Computed values

compound & symmetry & system & method & remark & result \\
\hline
an isolated pair of neutral Ne and Os atoms & - & lowest electronic state found, relative to the separate atoms & scalar-relativistic CCSD(T) & not checked against measurements; lacks spin-orbit coupling, which matters here & interaction energy (1.5 Å apart) 9.246 eV; interaction energy (1.6 Å apart) 6.356 eV; interaction energy (1.8 Å apart) 2.973 eV; interaction energy (2 Å apart) 1.499 eV; interaction energy (2.2 Å apart) 0.819 eV; interaction energy (2.4 Å apart) 0.465 eV \\
rutile-phase TiO2 containing 2 La in place of Ti and 1 vacant O site per 12 formula units & - & lowest-energy config. found, stress = 0, SG P1, ideal rutile axes, a ≤ b & DFT-LDA & the same calculation in PBEsol on the r2SCAN+rVV10 structure missed its lab check; the rutile cell is probably only metastable; the rutile cell is partly reconstructed; the rutile cell can't hold a distortion that may lower it & optical permittivity along a 5.97; optical permittivity along b 6.29; optical permittivity along c 6.54 \\
a 3-atom Rh cluster on chlorinated monoclinic HfO2(-111), with 2.3 terminal Cl and 6.9 bridging Cl per nm² & - & lowest form found, including any reaction with the surface & GGA-PBEsol & the same calculation in r2SCAN+rVV10 missed its lab check; an atom lies within the surface; it reacts with the surface, and a lower structure may well be missing & energy per atom relative to the bulk metal 1.64 eV; binding energy per atom against free atoms (positive if bound) 5.04 eV \\
β-N4Si3 & P63/m, #176 & Ge substituting for Si, charge -1, spin 1/2, about Cs symmetry, nucleus: N with 3 Si at 1.74 Å, 3.0 Å from the atom with the most spin & HSE & this charge is never the stable one & principal ¹⁴N hyperfine value (smallest in size) 3.36 MHz; principal ¹⁴N hyperfine value (middle in size) 3.39 MHz; principal ¹⁴N hyperfine value (largest in size) 6.00 MHz; core-polarization part of the isotropic ¹⁴N hyperfine coupling -0.64 MHz \\
InGaZnO4 (amorphous, bare surface) & - & C atom (bonded to 3 H and N; one of 10 alike) of intact adsorbed Ta(NMe2)5, coverage = 0.86/nm2 & r2SCAN on r2SCAN+rVV10 geometries & one small patch, and a learned potential made the glass; partly dissociated, with a bond stretched by over 18%; at best metastable, as a reacted form is lower; a bond of the surface opens & Bader charge of C (ground state) 0.36 e; Bader charge of C (with the core hole, counting its charge) -0.75 e; adsorbate's gain of Bader electrons with the core hole (which overstates the charge transfer) 0.14; range of the initial-state C 1s shifts over the like atoms (highest less lowest) 0.54 eV \\
antipolar orthorhombic (Pbca) HfO2 with Zr on 25% of the cation sites, with the dopants filling adjacent cation planes in turn, normal to the polar phase's a axis & - & fully relaxed Hf24Zr8O64 supercell & DFT-LDA & not checked against measurements & energy relative to the polar Pca21 phase -17.3 meV per formula unit \\
the gas-phase dissociation NiF3⁺ → NiF2⁺ + F & - & - & ωB97M-V//ωB97X-D3(BJ) & not checked against measurements; a ground state's spin is unsure & dissociation energy at 0 K 0.48 eV \\
one Mo atom on free-standing pristine monolayer 1H-MoSe2 & - & - & RPBE on r2SCAN+rVV10 geometries & not checked against measurements; assumes that the spin changes freely; a lower state that displaces an atom of the sheet isn't counted & barrier to pass through the sheet from its deepest site 0.93 eV \\
bare TiN(100) & - & reaction [C4H7O]* + Mo(PhEt)2 → [C4H7O]Mo(PhEt)* + PhEt (Mo(PhEt)2 = bis(ethylbenzene)molybdenum) at a full inhibitor layer of butanal (bound by butanal → C4H7O* + ½ H2; 5.6 per nm²), 1.78 nm² cell, gas at 10 Pa & transition-state theory on optB88-vdW//r2SCAN+rVV10 & not checked against measurements; a higher saddle may lie on the way; from a constrained structure, not a true saddle; its electronic state is in doubt; the separated products may be too high; with estimated vibrations & log10 of the net rate per site in s⁻¹, ignoring competing reactions (150 °C) -47.0; log10 of the net rate per site in s⁻¹, ignoring competing reactions (250 °C) -38.3; log10 of the net rate per site in s⁻¹, ignoring competing reactions (350 °C) -32.4 \\
Si(100)(2×1)-H, one H atop each dimer atom & - & etch step (*Si)2(*SiH)SiF + F2(g) → (*Si)(*SiH)SiF2 + *SiF (F2 breaking the Si-Si back bond), cell area 1.18 nm² & r2SCAN+rVV10 & not checked against measurements & reaction energy (from the separated reactants to the product) -7.27 eV \\
amorphous In-Ga-Zn oxide (In:Ga:Zn = 5:1:6) & - & O atom (bonded to 1 In, 1 Ga and 2 Zn; 3.45 Å from the defect) at interstitial H (charge +1; as a hydroxyl; nearest metals Zn at 2.6 Å, Ga at 2.7 Å, Zn at 2.8 Å, Zn at 2.8 Å and In at 2.9 Å) & r²SCAN & not checked against measurements; a learned potential made the glass; without the cell's charged background, about 0.2 eV higher per unit of positive charge; with the core hole its sign may differ & initial-state O 1s binding-energy shift (relative to its element's mean in the defect-free film) 0.47 eV; initial-state O 1s binding-energy shift (relative to the same atom without the defect) 0.33 eV \\
Na (single atom) / free-standing pristine 1L 1T-SnS2 & - & TS for passing through the sheet & r2SCAN+rVV10 & - & distance from the sheet's mid-plane 0.52 Å; Bader charge of Na 0.83 e; shortest Na-S distance 2.63 Å; shortest Na-Sn distance 2.71 Å; deformation energy of the sheet 3.45 eV \\
same-plane nearest-neighbor tellurium vacancy pair in an isolated 2H-WTe2 monolayer & - & - & HSE & - & most stable charge with Fermi level in mid gap 0.00 e; highest stable charge 1 e; lowest stable charge -2 e \\
Ag diffusion along the Σ9 (221)[1-10] STGB in fcc Cu & - & - & GGA-PBEsol & the same calculation in r2SCAN missed its lab check & energy of the substitutional Ag above the most stable state of Ag there 0.00 eV; energy of the pair of substitutional Ag and a vacancy on Cu sites above the most stable state of Ag there 0.13 eV; energy of the Ag interstitial or interstitialcy above the most stable state of Ag there 0.88 eV \\
quartz (O2Si) & P3221, #154 & Sc substituting for Si, q = +1, S = 1, approximate C1 symmetry & HSE & a lower, rearranged state exists & net spin on all the O atoms 2.02 electrons; net spin on all the Sc atoms -0.01 electrons; net spin on all the Si atoms -0.01 electrons \\
NH3* + F* → NH2* + HF* on γ-TiAl(110) (Al termination) & - & - & harmonic transition-state theory on optB88-vdW//rev-vdW-DF2 & the same calculation in rev-vdW-DF2 missed its lab check on barriers & log10 of the backward rate constant in s⁻¹ (300 °C, per site at unit coverages) 8.0 \\
isolated neutral As–Zr atom pair & - & lowest electronic state found, unrestricted calculation & scalar-relativistic ωB97M-V & unlike r2SCAN's & net number of unpaired spins (1.5 Å apart) 1; net number of unpaired spins (1.6 Å apart) 1 \\
Ru & P63/mmc, #194 & close-packed steps, alternately of type A and type B, between (0001) terraces, unreconstructed monatomic steps, vicinal (01-19) surface, terrace width 10.5 Å, averaged over the two alternating steps and over Ru atoms with coordination number 7 (cutoff 3.15 Å) & GGA-PBEsol & - & outward displacement from the bulk site (normal to the vicinal surface) -0.14 Å; mean change in its bond lengths from the bulk -2.6 %; centre of its occupied d states (relative to the Fermi level) -2.58 eV \\
SrAu2In2 & Pnma & r2SCAN structure, axes b < a < c & r²SCAN & - & mean Fermi velocity 6.23 ×10⁵ m/s \\
amorphous mixed oxide of indium, gallium and zinc in the atomic proportions 4:2:3 & - & O atom (bonded to 1 In, 2 Ga and 1 Zn; 2.98 Å from the defect) at interstitial H (charge -1; as H on metal; nearest metals Zn at 1.6 Å, Zn at 2.0 Å, Ga at 2.5 Å, In at 3.2 Å and In at 3.2 Å) & r²SCAN & not checked against measurements; a learned potential made the glass; usually not the lowest form at this charge; without the cell's charged background, about 0.2 eV higher per unit of positive charge; with the core hole its sign may differ & initial-state O 1s binding-energy shift (relative to its element's mean in the defect-free film) 0.35 eV; initial-state O 1s binding-energy shift (relative to the same atom without the defect) -0.08 eV \\
N2* dissociation into 2 N* on the Si-terminated (112) surface of tetragonal MoSi2 & - & - & harmonic transition-state theory on r2SCAN+rVV10//rev-vdW-DF2 & the same calculation in rev-vdW-DF2 missed its lab check on barriers; the surface itself rearranges & log10 of the forward rate constant in s⁻¹ (200 °C) -1.6; log10 of the forward rate constant in s⁻¹ (300 °C) 0.2; log10 of the forward rate constant in s⁻¹ (400 °C) 1.5; log10 of the backward rate constant in s⁻¹ (300 °C, per site at unit coverages) -12.9; log10 of the reaction probability per collision from the gas (300 °C) -11.9 \\
HF-facilitated reaction of water with Si(OH)3-F that breaks the Si–F bond in aqueous solution & - & with 3 extra explicit water molecules and 1 M etchant, via an associative route & ωB97M-V/SMD//B3LYP-D4 & this method missed its lab check & Gibbs energy barrier at 25 °C (largest rise from the reactants or any minimum reached first) 75.3 kJ/mol; log10 of the Eyring rate per bond in s⁻¹ (25 °C, 1 mol/L of etchant) -0.4; log10 of the second-order Eyring rate constant per bond in L mol⁻¹ s⁻¹ (25 °C, dilute limit) -0.4 \\
SF6/α-Al2O3(0001) adsorption system, bare surface & - & molecularly adsorbed at 0.73 per nm² & ωB97M-V//r2SCAN+rVV10 & not checked against measurements & adsorption energy (negative if bound) -0.44 eV \\
subsurface interstitial P under the Si-terminated MnP-type RhSi(011) surface & - & axes b < a < c, 1.3 P atoms/nm², most stable site 2.15 to 4.3 Å deep & rev-vdW-DF2 & a whole plane shifted sideways, so it may depend on the slab's size; metastable, as a structure with a displaced host atom lies lower & height of P above the clean surface's top atoms -4.29 Å; distance from P to the nearest Rh 2.18 Å; distance from P to the nearest Si 2.35 Å; Bader charge of P -0.41 e \\
the gas-phase dissociative ionization e⁻ + tBuCl → tBu⁺ + Cl + 2 e⁻ & - & parent molecule: tert-butyl chloride & CCSD(T)//ωB97X-D3(BJ) & - & thermochemical threshold energy at 0 K 10.42 eV \\
adlayer of MoCp on Mo(111) & - & A = 1.55 nm² & rev-vdW-DF2 & - & work function (2.6 per nm²) 3.64 eV; mean Bader charge per adsorbate (2.6 per nm²) -0.34 e; work function (3.2 per nm²) 3.64 eV; mean Bader charge per adsorbate (3.2 per nm²) -0.30 e; work function (3.9 per nm²) 3.76 eV; mean Bader charge per adsorbate (3.9 per nm²) -0.32 e \\
TaCl5 on an isolated monolayer of MoS2 & - & molecularly adsorbed at 0.72 per nm² & r2SCAN+rVV10 & - & net Bader charge on the adsorbate -0.02 e; vacuum level shift on adsorption -0.16 eV \\
combined attack of HF and H3O⁺ on a Si(NH2)3-NHSi(CH3)3 cluster representing SiCN with Si–N bond rupture in aqueous medium & - & 3 further explicit waters, etchant at 1 mol/L, its parts already together, a second alternative to the lowest path found, associative path & ωB97M-V/SMD//B3LYP-D4 & this method missed its lab check; ωB97M-V's Si-N barriers are far below those from measured etch rates & Gibbs energy barrier at 25 °C (largest rise from the reactants or any minimum reached first) 49.7 kJ/mol \\
acac-release step SiHOC(CH3)(CHC(CH3)(O))* ⟶ acac* + SiH* at the Rh(111) surface & - & acac: acetylacetonate & harmonic transition-state theory on rev-vdW-DF2 & this method missed its lab check on barriers; the saddle has no imaginary mode on a rigid slab & log10 of the forward rate constant in s⁻¹ (200 °C) 5.2; log10 of the forward rate constant in s⁻¹ (300 °C) 6.5; log10 of the forward rate constant in s⁻¹ (400 °C) 7.5; log10 of the backward rate constant in s⁻¹ (300 °C, per site at unit coverages) 9.1 \\
an isolated pair of neutral Na and Hg atoms & - & lowest electronic state found, classical scattering by the repulsive part of the potential, by centre-of-mass energy & scalar-relativistic LDA & not checked against measurements & momentum-transfer cross section (at 100 eV) 3.88 Å²; momentum-transfer cross section (at 300 eV) 2.31 Å²; momentum-transfer cross section (at 1000 eV) 1.19 Å²; momentum-transfer cross section (at 3000 eV) 0.590 Å² \\
gaseous CuCp(C2Me2) & - & name: (2-butyne)(cyclopentadienyl)copper & ωB97X-D3(BJ) & - & Hirshfeld charge on the Cu atom 0.40 e; Hirshfeld charge on the cyclopentadienyl ligand -0.43 e; Hirshfeld charge on the 2-butyne ligand 0.02 e \\
gas-phase reaction SiCl3(NEt2) → SiCl2(NEt2) + Cl & - & - & a collision-limit estimate on r2SCAN-D4//PBE0-D3(BJ) & not checked against measurements & log10 of an upper bound on the high-pressure rate constant in s⁻¹ (200 °C) -32.0; log10 of an upper bound on the high-pressure rate constant in s⁻¹ (300 °C) -23.4; log10 of an upper bound on the high-pressure rate constant in s⁻¹ (400 °C) -17.4 \\